Simulation summary

[LDA] AlB2-type CaSi2 (space group P6/mmm), at 5 GPa: density of states within about 0.2 eV of the Fermi level = 0.464 states/eV per atom, mean Fermi velocity = 6.309 10⁵ m/s
[GGA-PBEsol] Cu₂Sc (space group P6/mmm, no. 191): density of states within about 0.2 eV of the Fermi level = 0.721 states/eV per atom, mean Fermi velocity = 4.470 10⁵ m/s, Drude plasma energy (mean over directions) = 5.526 eV, Drude plasma energy (in the basal plane) = 5.988 eV, Drude plasma energy (along c) = 4.460 eV, resistivity times mean free path, ρλ (mean over directions) = 8.513 10⁻¹⁶ Ω m²
[rSCAN] diyttrium carbide electride (space group R3̄m, no. 166): density of states within about 0.2 eV of the Fermi level = 0.783 states/eV per atom, mean Fermi velocity = 2.221 10⁵ m/s
[SCAN+rVV10] MoTiS₂Te₂ (space group P3m1, no. 156), [112̄0]–[0001] shear strain: +4.5%: density of states within about 0.2 eV of the Fermi level = 0.246 states/eV per atom, energy relative to the unstrained cell = 0.721 meV/atom, shear stress = 0.234 GPa
[r2SCAN+SOC] Ir₆SiGe (space group I4̄2m, no. 121), [001] axis strained uniaxially by +1.5%: density of states within about 0.2 eV of the Fermi level = 0.539 states/eV per atom, energy relative to the unstrained cell = 3.511 meV/atom, uniaxial stress, positive in tension = 5.301 GPa
[r²SCAN] WTa₅ (space group P4/mmm, no. 123): density of states within about 0.2 eV of the Fermi level = 1.105 states/eV per atom
[HSE] In4AlNSb4 (space group R3m): density of states within about 0.2 eV of the Fermi level = 0.106 states/eV per atom
[r²SCAN] Al₅AgY₃ (space group P6̄2m, no. 189): density of states within about 0.2 eV of the Fermi level = 0.352 states/eV per atom
[HSE] YSr₂ (space group R3̄m, no. 166): density of states within about 0.2 eV of the Fermi level = 1.733 states/eV per atom, mean Fermi velocity = 2.085 10⁵ m/s
[LDA] Pt₂Ta (space group I4/mmm, no. 139): density of states within about 0.2 eV of the Fermi level = 0.410 states/eV per atom, mean Fermi velocity = 5.202 10⁵ m/s
[vdW-DF-cx] GaAg₂SrGe (space group I4mm, no. 107): density of states within about 0.2 eV of the Fermi level = 0.391 states/eV per atom
[TM] Sn₂Rh (space group I4/mcm, no. 140), biaxial ε_∥ = +1%, (001) plane: density of states within about 0.2 eV of the Fermi level = 0.386 states/eV per atom, energy relative to the unstrained cell = 2.311 meV/atom, mean in-plane stress, positive in tension = 2.512 GPa
[r²SCAN] TiWS₂Se₂ (space group P3m1, no. 156): density of states within about 0.2 eV of the Fermi level = 0.264 states/eV per atom
[AM05] In₃NSb₂ (space group I4̄m2, no. 119): density of states within about 0.2 eV of the Fermi level = 0.286 states/eV per atom
[LDA] Al₂Ga₂N₃As (space group P3m1, no. 156), +3% equibiaxial strain in (0001), other strain components zero: density of states within about 0.2 eV of the Fermi level = 0.094 states/eV per atom
[OFR2] Co₃Ni₂Ag (space group P4/mmm, no. 123): density of states within about 0.2 eV of the Fermi level = 0.944 states/eV per atom, spin polarisation near the Fermi level = -70.62 %, largest spin moment on one atom = 1.828 μB
[HISS] Sc2IrCo (space group Fm-3m): density of states within about 0.2 eV of the Fermi level = 0.299 states/eV per atom, spin polarisation near the Fermi level = -15.15 %, largest spin moment on one atom = 1.591 μB
[HSE] Ti3Si (space group Pm-3m) (remark: doubtful: the average over energy may be far from the value at the Fermi level itself, and can even change the other way): density of states within about 0.2 eV of the Fermi level = 0.782 states/eV per atom
[r²SCAN] InZnZrHf (space group I4/mmm, no. 139), at 15 gigapascals: density of states within about 0.2 eV of the Fermi level = 0.704 states/eV per atom
[LDA] In₂NbTi₃ (space group P4/mmm, no. 123), at 10 gigapascals: density of states within about 0.2 eV of the Fermi level = 0.662 states/eV per atom
[GGA-PBEsol] Cd3Ir2Ag (space group P4/mmm): density of states within about 0.2 eV of the Fermi level = 0.369 states/eV per atom, shear modulus (Hill average) = 41.74 GPa, Young's modulus (Hill average) = 114.5 GPa, elastic constant C11 = 163.8 GPa, elastic constant C12 = 145.4 GPa, elastic constant C13 = 138.2 GPa
[r²SCAN] ZrCo2P2 (space group P-3m1), at 1.5 GPa: density of states within about 0.2 eV of the Fermi level = 0.807 states/eV per atom
[GGA-PBEsol] TiW₂C₂Si (space group Amm2, no. 38): density of states within about 0.2 eV of the Fermi level = 0.710 states/eV per atom, Drude plasma energy (mean over directions) = 3.259 eV, resistivity times mean free path, ρλ (mean over directions) = 13.03 10⁻¹⁶ Ω m²
[HSEsol] InZrSeS (space group R3m, no. 160): density of states within about 0.2 eV of the Fermi level = 0.411 states/eV per atom, mean Fermi velocity = 5.399 10⁵ m/s